Simulation summary

When ε-Fe2N-type V₂C is calculated with PET-OMat-S (machine-learned potential), the wavenumber of the lowest-lying optical phonon at the Brillouin zone centre (negative if imaginary) is 162.0 cm^-1.

When Ba₂Pb₂SbSe₂Br [I4/mmm] is calculated with PET-OMAD-S (machine-learned potential), the ω_max(Γ) of the simulation cell is 148.2 cm^-1.

When thortveitite (Sc2Si2O7) [C2/m] (+3% biaxial strain in the (100) plane) is calculated with LDA, the energy difference ΔE with respect to the unstrained lattice is 14.56 meV per atom and the average in-plane normal stress (+ tensile, − compressive) is 7.157 GPa.

When ordered In₀.₈Al₀.₂N [Imm2] (+1.2% strain applied along the [010] axis) is calculated with PBEsol, the wavenumber of the lowest-lying optical phonon at the Brillouin zone centre (negative if imaginary) is 79.81 cm^-1.

We ran rSCAN on Mg₂In [P6̄2m] (remark: doubtful) and found that its mean density of states in a window of roughly ±0.2 eV centred on EF is 0.287 states/eV per atom.

When Ca₃AlO [Pm3̄m] (+1% strain applied along the [110] axis) is calculated with LDA, the calculated Eg is 0.00 eV.

We ran HSE06 on MoP2 [Cmc21] (+2.25% shear strain between [001] and [010]) and found that its mean density of states in a window of roughly ±0.2 eV centred on EF is 0.115 states/eV per atom, its energy difference ΔE with respect to the unstrained lattice is 3.972 meV per atom and its tangential stress is 3.925 GPa.

We ran vdW-DF3-opt1 on Cd₃Be₃S₂Se₄ [P3m1] and found that its cell volume per atom is 21.1 Å³ per atom.